DD-r2SCAN + one-dimensional multiphonon theory with HSE06 coupling gives Rh on Ge's site in diamond-cubic Ge (Fd-3m) (net spin 1 μB at charge 0 and 0 μB at charge -1) (remark: the carrier changes its orbital on the way; from an extrapolated curve; such values missed their lab check badly, and real capture can be far faster) a direct multiphonon capture cross-section at 300 K (electron capture at charge 0) of 3e-15 cm².
RPBE ΔSCF on r2SCAN+rVV10 geometries predicts that an O atom (in CO; bonded to C, and to W of the surface) of reacted CO2 (split into CO (on W) and O (on W)) on adsorbate-free W (110) facet (coverage 0.88 per nm²) (remark: not checked against measurements; other products may be lower) has a core-level O 1s binding-energy shift (relative to O bonded to C in gaseous CO2, after adding the adsorbate-free surface's work function) of -5.50 eV.
HSE06 on r2SCAN geometries predicts that an O atom (bonded to 1 Ga and 3 Zn; 3.02 Å from the defect) at interstitial H (charge -1; as H on metal; nearest metals Ga at 1.6 Å, Zn at 2.1 Å, Ga at 3.2 Å, Zn at 3.4 Å and In at 3.7 Å) in amorphous InGaZnO4 of low density (4.75 g/cm³) (remark: such values missed their lab check; a learned potential made the glass; usually not the lowest form at this charge) has a quadrupole coupling C_Q of ¹⁷O of 1.70 MHz.
transition-state theory on HSE06-D3(BJ)//r2SCAN+rVV10 predicts that the reaction O-H* + Ru(tmm)(CO)3 → O-Ru(CO)3(tmm·H)* (Ru(tmm)(CO)3 = tricarbonyl(trimethylenemethane)ruthenium) at a full inhibitor layer of ethanol (bound by EtOH + OH* → C2H5O* + H2O; 5.9 per nm²), less one molecule per cell, on amorphous HfO2 with 6.7 OH per nm² (1.19 nm² cell, gas at 10 Pa) (remark: not checked against measurements; from a constrained structure, not a true saddle; one patch of a glass that a learned potential made; the product can fall back, so it assumes a further step that takes 1 s; with estimated vibrations) has a log10 of the net rate per site in s⁻¹, ignoring competing reactions (150 °C) of -31.3, a log10 of the net rate per site in s⁻¹, ignoring competing reactions (250 °C) of -28.1 and a log10 of the net rate per site in s⁻¹, ignoring competing reactions (350 °C) of -25.9.
r2SCAN ΔSCF predicts that the Ga_Si–As_Si pair in alpha-quartz silicon dioxide (charge 0, atom: As with 4 O at 1.65 to 1.70 Å, part of the defect) (remark: such values missed their lab check) has a core-level As 3d binding-energy shift (relative to As on Si's site at charge +1) of -1.35 eV, an initial-state part of the As 3d shift (relative to As on Si's site at charge +1) of -1.36 eV and a final-state (screening) part of the As 3d shift (relative to As on Si's site at charge +1) of 0.01 eV.
r2SCAN+rVV10 predicts that a Ti atom (bonded to 4 Cl, and to 3 O of the surface) of intact adsorbed TiCl4 on α-Al2O3 (0001) (hydroxylated, bridging OH: 15.3 nm⁻²) (coverage 0.73 per nm²) has a shortest bond length Ti-Cl of 2.29 Å, a longest bond length Ti-Cl of 2.50 Å, a shortest bond length Ti-O (to the surface) of 2.13 Å, a longest bond length Ti-O (to the surface) of 2.31 Å and a height above the adsorbate-free surface's top heavy atom of 1.7 Å.
r2SCAN+rVV10//rev-vdW-DF2 gives the reaction CH2C(O)CC(CH)O* + O* → CH2C(O)CC(C)O* + OH* on Mo(110) (remark: the same calculation in rev-vdW-DF2 missed its lab check) an activation barrier from the separately adsorbed reactants of 1.40 eV.
DFT-r2SCAN gives the H_i–Sn_Si pair in diamond cubic elemental silicon (net spin 0 μB at charge +1 and 1 μB at charge 0, in a metastable form at charge 0) (remark: one charge is never the lowest (negative U); this method missed its lab check) a transition level above valence band (+1/0) of 0.73 eV and a transition level below conduction band (+1/0) of 0.04 eV.